First-principles data

compound & space group & functional & Sb 5s orbital occupancy per atom & barycentre of the filled part of the Sb 5s band referenced to the Fermi energy [eV] & Sb 5p orbital occupancy per atom & barycentre of the filled part of the Sb 5p band referenced to the Fermi energy [eV] \\
\hline
Sc2GaSb & Cmcm & DFT-r2SCAN & 1.6 & -9.49 & 4.0 & -2.61 \\